DFT results

[r2SCAN meta-GGA] In₃Al₅P₃As₂Sb₃ [Pm, #6]: formation energy = -0.39 eV atom⁻¹
[r2SCAN+SOC] RuPb2 [P42/mnm], (100) surface, 13.5 Å film (remark: doubtful: it includes the strain energy of another functional's geometry): E_surf = 1.05 J/m²
[MS2] Au3Li [Pm-3m] (remark: doubtful): electronic density of states near the Fermi level (within about 0.4 eV) = 0.241 states/eV per atom
[DFT (PBEsol)] KO₄Br [I4₁/a, #88], (001)-oriented surface, thickness t = 13.0 Å: calculated VBM–CBM gap = 3.11 eV